{"compound": "TiSi2", "space_group": "Fddd", "system": "Re on Si's site, with a the shortest axis and c the longest", "method": "RPBE", "remark": "not checked against measurements", "ΔEf relative to the most stable Re site (Ti-rich limit set by E_f = 0 for a native defect) [eV]": 0.30, "ΔEf relative to the most stable Re site (Si-rich limit set by E_f = 0 for a native defect) [eV]": 5.35, "formation energy relative to the most stable Re site, at the midpoint of the chemical potential range [eV]": 2.83}
{"compound": "CoSi", "space_group": "P213", "system": "Re on Co's site", "method": "r2SCAN", "remark": "not checked against measurements; it's magnetic in only some functionals", "ΔEf relative to the most stable Re site (Co-rich limit set by E_f = 0 for a native defect) [eV]": 0.10, "ΔEf relative to the most stable Re site (Si-rich limit set by E_f = 0 for a native defect) [eV]": 0.00, "formation energy relative to the most stable Re site, at the midpoint of the chemical potential range [eV]": 0.00}